First-principles data

NaAgTiCl6 [P312] / r2SCAN+rVV10 / m* of holes parallel to the (001) plane 4.2 m_e / effective hole mass along the crystallographic c axis 2.7 m_e
Li2Cu2TeO6 [C2/m] / r²SCAN / valence-band hole effective mass at an angle of 2° to a 2.3 m_e / hole effective mass along [010] 9.1 m_e / hole effective mass at 2° from the c* axis 19 m_e
C18H13BrS [P-1] / r2SCAN+rVV10 / valence-band hole effective mass at an angle of 3° to a 2.9 m_e / effective mass of holes at an angle of 15° to [01−1] 19 m_e
RuGa2 [Fddd, orthorhombic] / r²SCAN / hole eff. mass (a direction) 0.13 m_e / effective hole mass along the crystallographic c axis 0.27 m_e / hole effective mass along [010] 0.30 m_e
WMo2S6 [P-6m2, hexagonal] / r2SCAN+rVV10 / m* of holes parallel to the (001) plane 0.75 m_e / effective hole mass along the crystallographic c axis 2.6 m_e
RbKPdSe2 [Imm2, orthorhombic] / r2SCAN+rVV10 / hole eff. mass (a direction) 0.74 m_e / hole effective mass along [010] 2.3 m_e / effective hole mass along the crystallographic c axis 27 m_e
Rb4LiI5 [R-3m, rhombohedral] / r2SCAN+rVV10 / m* of holes parallel to the (001) plane 6.5 m_e
BiSbTe3 [P2/m, monoclinic] / r2SCAN+rVV10 / valence-band hole effective mass at an angle of 5° to a 0.13 m_e / hole effective mass along [010] 0.15 m_e / hole effective mass at 5° from the c* axis 0.38 m_e [measured: BiSbTe3 (R-3m): hole mass 0.14 m_e (single crystal, cyclotron mass, field normal to sample surface, p-type metallic sample, Shubnikov-de Haas oscillations)]
CsKSiSe3 [C2/m, monoclinic] / r2SCAN+rVV10 / effective mass of holes at an angle of 13° to [101] 2.9 m_e / hole effective mass along [010] 3.2 m_e / effective mass of holes at an angle of 9° to [10−1] 4.6 m_e
Sr10O(PO4)6 [P3, trigonal] / r²SCAN / m* of holes parallel to the (001) plane 24 m_e
GeTeSe [P1, triclinic] / r2SCAN+rVV10 / valence-band hole effective mass at an angle of 5° to a 0.35 m_e / effective mass of holes at an angle of 8° to [011] 2.4 m_e / effective mass of holes at an angle of 12° to [1−11] 5.8 m_e
C3H6AgClN4 [Pnma, orthorhombic] / r2SCAN+rVV10 / hole eff. mass (a direction) 1.6 m_e / hole effective mass along [010] 5.7 m_e
Rb4AmF10 [C2/m] / r²SCAN / hole effective mass at 2° from the c* axis 17 m_e / hole effective mass along [010] 45 m_e
Cs2Ag2PuSe4 [C2/m, monoclinic] / r2SCAN+rVV10 / hole effective mass along [010] 0.46 m_e / hole eff. mass (a direction) 3.5 m_e
LiTaSeS [P63mc] / r²SCAN / m* of holes parallel to the (001) plane 0.62 m_e / effective hole mass along the crystallographic c axis 0.61 m_e
Er2CF2 [P-3m1, trigonal] / r²SCAN / m* of holes parallel to the (001) plane 1.6 m_e / effective hole mass along the crystallographic c axis 17 m_e
Mg4VO5 [I4/m, tetragonal] / r2SCAN+U / m* of holes parallel to the (001) plane 22 m_e
C18H17N3O [P21, monoclinic] / r2SCAN+rVV10 / m*h (∥ [10−1]) 24 m_e / hole effective mass along [010] 27 m_e
Rb3ScCr2S6 [C2/m, monoclinic] / r²SCAN / valence-band hole effective mass at an angle of 17° to a 2.0 m_e / hole effective mass along [010] 3.5 m_e / hole effective mass at 17° from the c* axis 6.8 m_e
3R beta-CuSCN / r²SCAN / m* of holes parallel to the (001) plane 0.86 m_e / effective hole mass along the crystallographic c axis 0.88 m_e
Cs5AtBr4 [Immm, orthorhombic] / r2SCAN+rVV10 / hole effective mass along [010] 0.49 m_e / hole eff. mass (a direction) 11 m_e
Ba2InBiO [P21/m, monoclinic] / r2SCAN+rVV10 / hole effective mass along [010] 0.35 m_e / hole effective mass mh* at 16° from the (100) normal 0.39 m_e / hole effective mass at 16° from the c axis 1.7 m_e
PbLuCuSe3 [Cmcm] / r²SCAN / hole eff. mass (a direction) 0.39 m_e / effective hole mass along the crystallographic c axis 1.4 m_e / hole effective mass along [010] 2.3 m_e
α-ZrI2 / r2SCAN+rVV10 / valence-band hole effective mass at an angle of 13° to a 0.75 m_e / hole effective mass at 13° from the c* axis 0.89 m_e / hole effective mass along [010] 1.1 m_e
GeAsP [C2, monoclinic] / r2SCAN+rVV10 / effective mass of holes at an angle of 18° to [10−1] 0.71 m_e / hole effective mass along [010] 0.93 m_e / effective mass of holes at an angle of 31° to [101] 1.3 m_e
YMnFeO5 [Pbam] / r2SCAN+U / hole effective mass along [010] 0.59 m_e / effective hole mass along the crystallographic c axis 2.4 m_e / hole eff. mass (a direction) 4.0 m_e
RuAs4 [P-1] / r²SCAN / effective mass of holes at an angle of 9° to [1−11] 0.34 m_e / effective mass of holes at an angle of 11° to [111] 0.85 m_e / effective mass of holes at an angle of 18° to [10−1] 2.2 m_e
C4H14N12O2 [P21/c, monoclinic] / r2SCAN+rVV10 / hole eff. mass (a direction) 3.0 m_e / hole effective mass along [010] 16 m_e
SrAgCrF6 [P21/c] / r2SCAN+U / valence-band hole effective mass at an angle of 2° to a 6.4 m_e / hole effective mass along [010] 17 m_e / hole effective mass at 2° from the c* axis 40 m_e
C4H12F6N10Si [P-1, triclinic] / r2SCAN+rVV10 / hole effective mass mh* at 10° from the (100) normal 2.1 m_e / effective mass of holes at an angle of 14° to [01−1] 6.1 m_e / effective mass of holes at an angle of 15° to [011] 14 m_e
Rb2MnBr2Cl2 [Immm, orthorhombic] / r2SCAN+U+rVV10 / hole effective mass along [010] 0.80 m_e / hole eff. mass (a direction) 1.6 m_e / effective hole mass along the crystallographic c axis 21 m_e
YPSe4 [P21/c, monoclinic] / r2SCAN+rVV10 / hole effective mass along [010] 0.87 m_e / hole effective mass at 16° from the c axis 1.5 m_e / hole effective mass mh* at 16° from the (100) normal 4.8 m_e